First-principles data

CoPt2Ni (Pmm2), (110) surface, 8.6 Å film / HSEsol (remark: doubtful: the cells may be in different spin or electronic states, so their differences needn't come from the stated change) / net magnetization 1.0 Bohr magnetons per atom
(100) CaPtCuGa2 surface (I-4m2), 8.2 Å film / PET-OMAD-S (machine-learned potential) / surface energy per unit area 1.0 J/m^2